Calculations on BaMgMnO4 (I4mm) with r²SCAN yield a net magnetization of 0.00 μB per atom.
Calculations on Ru2Ir3Co (Amm2) (+2% uniaxial strain along [100], other dimensions held) with LDA yield a net magnetization of 0.12 μB per atom.
With r²SCAN, we obtain for Al4FeMn3 (P4/mmm) (uniaxial [001] strain of -1.5%) a net magnetization of 0.96 μB per atom.
With r²SCAN, we obtain for In3Au4Mn (I4/mmm) a net magnetization of 0.52 μB per atom.
With TASK, we obtain for CrMnTiO6 (P312) (remark: not the ground state) a net magnetization of 0.56 μB per atom.
Calculations on CaCuFeGe2 (I-4m2) with optB88-vdW (remark: not the ground state) yield a net magnetization of 0.38 μB per atom.
Calculations on Mn3AsCl2Br (Pm) (same cell size and shape as Cd3AsCl2Br) with GGA-PBEsol yield a net magnetization of 2.14 μB per atom.
Calculations on Pd3Cu3V2 (Fmmm) with r²SCAN yield a net magnetization of 0.66 μB per atom.
With WC, we obtain for D019 Fe3Ga (P63/mmc) (spins 120° order) a net magnetization of 0.00 μB per atom.
Calculations on Ir2Co7Ni (P3m1) (at 5 GPa) with GGA-PBEsol yield a net magnetization of 1.20 μB per atom.
Calculations on Mn2GeSn (P4/mmm) with HSE (remark: not the ground state) yield a net magnetization of 1.63 μB per atom.
Calculations on C4H16Cl4FeN2 (P21/c) (at 0.5 GPa) with HISS yield a net magnetization of 0.15 μB per atom.
With r²SCAN, we obtain for NiCo4Rh3 (Pm) (shear strain of +6.75% between the [100] and [010] directions) a net magnetization of 1.37 μB per atom.
Calculations on Ni8CoFe3 (C2/m) with LDA yield a net magnetization of 1.20 μB per atom.
Calculations on Sc2FeZn4Ge2 (I4/mmm) (on the lattice of Sc2FeAl4Ge2) with HSE yield a net magnetization of 0.27 μB per atom.
Calculations on Pt4UB (P6/mmm) ((11-20)-plane biaxial strain: +1%) with HSE (remark: doubtful: the cells may be in different spin or electronic states, so their differences needn't come from the stated change) yield a net magnetization of 0.35 μB per atom.